Computed values

According to r2SCAN-D4//ωB97X-D3(BJ), the gas-phase dissociative electron attachment e⁻ + Ni(OH)(Me-amd) → Ni(OH)⁻ + Me-amd (Me-amd: N,N'-dimethylacetamidinato) (remark: not checked against measurements; a ground state's spin is unsure) has a thermochemical threshold energy at 0 K of 2.60 eV.

According to rev-vdW-DF2, an ordered monolayer of the phosphonic acid C12H24F3O3P (R-PO(OH)2 → RPO3H* + ½ H2, R = 12,12,12-trifluorododecyl) on Cu(111) (clean surface) (4.55 molecules per nm², 1 per cell) (remark: this kind of calculation missed its lab check) has a monolayer thickness (from the uncoated surface's top atom to the molecules', not counting H) of 16.5 Å.

According to harmonic transition-state theory on rev-vdW-DF2, *Ir(CH₂CHCH₂)₃ → *Ir(CH₂CHCH₂)₂(CH₂CHCH) + *H over Ir(211) (remark: this method missed its lab check on barriers) has a log10 of the forward rate constant in s⁻¹ (200 °C) of 12.4, a log10 of the forward rate constant in s⁻¹ (300 °C) of 12.5, a log10 of the forward rate constant in s⁻¹ (400 °C) of 12.7, a log10 of the backward rate constant in s⁻¹ (300 °C, per site at unit coverages) of 4.3 and a log10 of the reaction probability per collision from the gas (300 °C) of 0.0.

At the r2SCAN+rVV10 level, GaN (wurtzite), In content 33.3% of cation sites ((0001) film at -3% biaxial strain, one quasi-random Ga32In16N48 cell, single domain) (remark: this method missed its lab check) shows a piezoelectric constant d33,f of a clamped film (along its normal) of 1.57 pm/V.

At the DD-r2SCAN level, Si on Hf's site next to interstitial H in HfO2 (Pca21) (in its lowest form at each charge) (remark: not checked against measurements) shows a lowest principal value of the elastic dipole (positive if it expands the crystal) (charge -1, Fermi level at the valence band top) of 9.1 eV, a middle principal value of the elastic dipole (positive if it expands the crystal) (charge -1, Fermi level at the valence band top) of 9.9 eV and a highest principal value of the elastic dipole (positive if it expands the crystal) (charge -1, Fermi level at the valence band top) of 14.1 eV.

According to rev-vdW-DF2 on r2SCAN+rVV10 geometries, Sn (single atom) / free-standing pristine 1L 1H-WS₂ (remark: the same calculation in r2SCAN+rVV10 missed its lab check) has a binding energy (at its deepest site, against the free atom, positive if bound) of 1.03 eV and an energy relative to the free atom (at the transition state for passing through) of 6.22 eV.

According to B2GP-PLYP-D3(BJ)//ωB97X-D3(BJ), the gas-phase dissociative ionization e⁻ + MoO(Me-amd)2 → MoO(Me-amd)⁺ + Me-amd + 2 e⁻ (Me-amd: N,N'-dimethylacetamidinato) (remark: not checked against measurements) has a thermochemical threshold energy at 0 K of 11.10 eV.

According to r2SCAN + transition-state theory with a kT/h prefactor, a regular silicon-silicon bond near the interface of SiO₂ with (001) silicon (structural model 2) (1.9 Å into the Si from interface 1, total charge 0, reaction: Si-Si + H2O → Si-OH + H-Si) (remark: one path at one site in one model; not checked against measurements) has a log10 of the zero-point-corrected forward rate per second (at 125 °C) of -7.1, a log10 of the zero-point-corrected forward rate per second (at 400 °C) of 1.3, a log10 of the zero-point-corrected reverse rate per second (at 125 °C) of -14.0 and a log10 of the zero-point-corrected reverse rate per second (at 400 °C) of -2.8.

At the r2SCAN-D4//ωB97X-D3(BJ) level, the product complex of the gas-phase ligand exchange MoCl5 + AlH(CH3)2 → MoHCl4 + Al(CH3)2Cl (doublet) (remark: not checked against measurements) shows an enthalpy at 298 K relative to the separated reactants of -181.6 kJ/mol.

At the RPBE level, an isolated Ru adatom on Ru-doped W(110) (25% substitution in the first layer) (remark: the same calculation in r2SCAN+rVV10 missed its lab check on metal adatoms; the added element's arrangement is assumed) shows an adsorption energy from the free atom (negative if bound) of -6.063 eV.

At the r2SCAN level, an H atom (neighbours Zn at 1.73 Å (which has 4 O), Zn at 1.80 Å (4 O); nearest O at 2.47 and 2.67 Å) at interstitial H (charge 0; as H on metal; nearest metals Zn at 1.7 Å, Zn at 1.8 Å, Zn at 3.0 Å, Zn at 3.2 Å and Zn at 3.3 Å) in amorphous GaZnO_x (Ga/Zn = 1/5) (remark: a learned potential made the glass; this form is never the stable one in HSE06) shows a net s spin on the atom (in its PAW sphere) of 0.151 electrons.

According to r2SCAN, the boron-lithium pair (B_Si–Liᵢ) in low quartz (SiO₂) (charge 0, C1 but nearly C2 symmetry, atom: the defect's B, with 4 O and 1 Li as neighbours) has an on-site force constant (stiffest axis, with all other atoms held) of 34.1 eV/Å², an on-site force constant (middle axis, with all other atoms held) of 28.0 eV/Å² and an on-site force constant (softest axis, with all other atoms held) of 21.6 eV/Å².

At the HISS level, a gold interstitial (Auᵢ) in alpha-Al₂O₃ (net spin 0 μB at charge +3 and 1 μB at charge +2, in a metastable form at charge +2) (remark: the same atoms are lower as another defect; this method missed its lab check) shows a transition level above valence band (+3/+2) of 2.69 eV and a transition level below conduction band (+3/+2) of 6.76 eV.

At the ωB97M-V//ωB97X-D3(BJ) level, an intermediate in the gas-phase ligand-exchange reaction NbBr₅ + AlCl₃ → NbBr₄Cl + AlBrCl₂ (singlet, with both the old and the new bonds) (remark: not checked against measurements) shows an enthalpy at 298 K relative to the separated reactants of -95.1 kJ/mol.

According to r2SCAN, an O atom (bonded to 1 In and 3 Zn; 2.47 Å from the defect) at an O vacancy (charge +2; the missing O was bonded to 1 In, 1 Ga and 2 Zn; nearest metals Zn at 2.1 Å, Zn at 2.2 Å, In at 2.4 Å, Ga at 2.5 Å and In at 3.0 Å) in amorphous In-Ga-Zn oxide (In:Ga:Zn = 2:1:3) (remark: such values missed their lab check; a learned potential made the glass) has a quadrupole coupling C_Q of ¹⁷O of 1.36 MHz and a field-gradient asymmetry η of 0.85.

According to LAK on r2SCAN geometries, a Zn atom (neighbours O at 1.92, 1.93 and 1.98 Å; nearest metal Zn at 2.72 Å; 2.02 Å from the defect) at an O vacancy (charge +1; the missing O was bonded to 4 Zn; nearest metals Zn at 1.9 Å, Zn at 1.9 Å, Zn at 2.0 Å, Zn at 2.4 Å and Zn at 3.4 Å) in amorphous InZnO_x (In/Zn = 1/2) (remark: a learned potential made the glass; it may ionize in a larger cell; this form is never the stable one in HSE06) has a net s spin on the atom (in its PAW sphere) of 0.028 electrons, a net p spin on the atom (in its PAW sphere) of 0.034 electrons and a net d spin on the atom (in its PAW sphere) of 0.007 electrons.

According to r2SCAN+rVV10, AlN (wurtzite), Sc content 33.3% of cation sites ((0001) film at -2% biaxial strain, one quasi-random Al32Sc16N48 cell) has a mean Born effective charge of Al (perpendicular to c) of 2.62 e, a mean Born effective charge of Al (along c) of 2.74 e, a mean Born effective charge of Sc (perpendicular to c) of 3.03 e, a mean Born effective charge of Sc (along c) of 3.17 e, a mean Born effective charge of N (perpendicular to c) of -2.76 e and a mean Born effective charge of N (along c) of -2.88 e.

At the PBEsol ΔSCF on r2SCAN+rVV10 geometries level, a surface Ru atom (bonded to 6 Al and 4 Ru, and to N of the adsorbate; 0.2 Å above the adsorbate-free surface's top heavy atom) beside intact adsorbed HNEtMe on pristine RuAl(110) (coverage 1.00 per nm²) (remark: its lab check passed, but had no case like this; its calibration, in a metal, may not carry over) shows a core-level Ru 3d5/2 binding energy (from the Fermi level, calibrated to one measured line) of 278.88 eV.

At the scalar-relativistic r2SCAN level, an isolated neutral S–Ni atom pair (lowest electronic state found) shows an energy of the next electron configuration found above the lowest (0.2 Å apart) of 0.62 eV, an energy of the next electron configuration found above the lowest (0.8 Å apart) of 0.71 eV, an energy of the next electron configuration found above the lowest (0.9 Å apart) of 0.14 eV, an energy of the next electron configuration found above the lowest (1 Å apart) of 0.52 eV, an energy of the next electron configuration found above the lowest (1.1 Å apart) of 0.27 eV and an energy of the next electron configuration found above the lowest (1.2 Å apart) of 0.80 eV.

At the B3LYP-D4/C-PCM level, the aqueous cleavage of the Si-C bond of SiF-CH2 at a corner of the cage Si4(CH2)6, whose other corners bear H (a cluster model of SiC) by water (3 further explicit waters, in pure water, associative path) (remark: this method missed its lab check) shows a Gibbs energy rise at 25 °C (between the two points that set ωB97M-V's barrier) of 207.4 kJ/mol.

According to transition-state theory on rev-vdW-DF2//r2SCAN+rVV10, the reaction Si2H5* → SiH2* + SiH3* (decomposition of an adsorbed fragment; the group's SiH3 moves to a surface Si atom that is three or more bonds from its site, and its Si atom bonds to a surface Si atom that is two bonds from its site) at the two atoms of one dimer (Si-Si2H5 and Si-H) on clean Si(001)-(2×1) apart from the reaction site (2.36 nm² cell) (remark: r2SCAN+rVV10 missed its lab check on barriers; a state with two lone dangling bonds may have a lower, spin-polarized form; other bonds change too) has a log10 of the rate constant of crossing the barrier in s⁻¹ (400 °C) of 1.9, a log10 of the rate constant of crossing the barrier in s⁻¹ (600 °C) of 4.3, a log10 of the rate constant of crossing the barrier in s⁻¹ (800 °C) of 5.9 and a log10 of the rate constant of crossing the barrier in s⁻¹ (1000 °C) of 6.9.

According to r2SCAN, interstitial H in amorphous In-Ga-Zn oxide (In:Ga:Zn = 4:2:3) (mean over sites) (remark: a learned potential made the glass; not checked against measurements) has a lowest single-hop barrier (charge +1, the proton moves to another O) of 0.65 eV.

At the r2SCAN-D4//ωB97X-D3(BJ) level, the gas-phase dissociative ionization e⁻ + CH2(SiH3)2 → CH2SiH3⁺ (rearranged) + SiH3 + 2 e⁻ (parent molecule: 1,3-disilapropane) (remark: not checked against measurements) shows a thermochemical threshold energy at 0 K of 10.56 eV.

According to r2SCAN, gallium-doped germanium (Fd-3m) with a substitutional dopant concentration of 2.0×10²⁰ cm⁻³ (0.463 at.%) (periodic array of neutral dopants, at the undoped r2SCAN lattice) (remark: not checked against measurements) has a calculated change in the band gap from the dopants' lattice strain alone of 0.000 eV.

At the r2SCAN-D4/SMD//B3LYP-D4 level, the breaking of the Si-Ge bond in a cluster model of SiGe, Si(GeH₃)₂F-GeH₃, on reaction with F⁻ in the aqueous phase (3 further explicit waters, etchant at 1 mol/L, an alternative to the lowest path found, associative path) (remark: this method missed its lab check; rough, as a constrained structure stands in for a saddle; ωB97M-V's barriers for Ge and SiGe are far above those from measured etch rates) shows a Gibbs energy barrier at 25 °C (largest rise from the reactants or any minimum reached first) of 49.2 kJ/mol.

According to ωB97X-D3(BJ), gaseous B(NH2)3⁺ (doublet, cation of: triaminoborane) has a Hirshfeld charge on the B atom of 0.28 e, a least positive Hirshfeld charge on one amido ligand of 0.07 e, a most positive Hirshfeld charge on one amido ligand of 0.33 e, a Hirshfeld spin population on the B atom of 0.01, a lowest Hirshfeld spin population on one amido ligand of -0.02 and a highest Hirshfeld spin population on one amido ligand of 0.51.

According to r2SCAN ΔSCF on HSE06 geometries, a Si atom (bonded to 4 N at 1.67 to 1.76 Å; 2.2 Å from the defect's centre; 1.7 Å into the amorphous Si3N4 from the interface) at an N dangling bond (backed by two Si) with added F (charge 0; at the interface) in a stack of Si₃N₄/Si(001) (remark: atoms' shifts narrowly missed their lab check; one small model of the interface; the frozen core made Si's shifts 12% too large in test molecules; includes this model's interface dipole) has a core-level Si 2p binding-energy shift (relative to the mean line inside the Si without the defect) of 2.90 eV.

At the CCSD(T)//PBE0-D3(BJ) level, the gas-phase reaction Lu(OMe)3 → Lu(OMe)2 + OMe (remark: not checked against measurements) shows a bond dissociation enthalpy at 298 K of 446.7 kJ/mol.

At the rev-vdW-DF2 level, solid W(C20H30Si)H2 (C20H30Si has SMILES Cc1c(C)c(C)[c-]([Si](C)(C)[c-]2c(C)c(C)c(C)c2C)c1C) (molecular crystal, space group P-1, 4 formula units per primitive cell) shows a density of 1.732 g/cm³.

At the LC-ωPBE-D3(BJ)/SMD//B3LYP-D4 level, the reaction in water in which HF, acting with acetic acid, cleaves the Si–O bond of a Si(OH)₃-OSi(OH)₃ cluster used to model SiO₂ (3 further explicit waters, etchant at 1 mol/L, its parts already together, associative path) (remark: this method missed its lab check) shows a Gibbs energy barrier at 25 °C (largest rise from the reactants or any minimum reached first) of 52.5 kJ/mol and a log10 of the Eyring rate per bond in s⁻¹ (25 °C, 1 mol/L of preassociated etchant) of 3.6.

According to PBE0-D3(BJ)//ωB97X-D3(BJ), gaseous GeI3 (name: triiodogermyl radical) (remark: not checked against measurements) has a vertical ionization energy of 8.23 eV, an adiabatic ionization energy of 7.63 eV and an adiabatic electron affinity of 3.67 eV.

At the transition-state theory on r2SCAN+rVV10 level, the reaction RuO4 → RuO3* + O* at a full inhibitor layer of butanal (bound by butanal → C4H7O* + ½ H2; 3.8 per nm²) on bare (0001) face of ruthenium (1.57 nm² cell, gas at 10 Pa) (remark: not checked against measurements; from a constrained structure, not a true saddle; the adsorbed precursor is ionized, so this holds only at about one per cell; the inhibitors move aside, over an unknown barrier; the rate leaves out the wait in a deeper state, so may be far too fast; the top may be a constrained point on the way into the layer; with estimated vibrations) shows a Arrhenius activation energy of the reaction from the adsorbed state (250 °C) of 0.54 eV, a log10 of the prefactor of the reaction from the adsorbed state in s⁻¹ (250 °C) of 12.1 and a log10 of the rate constant of the reaction from the adsorbed state in s⁻¹ (250 °C) of 6.8.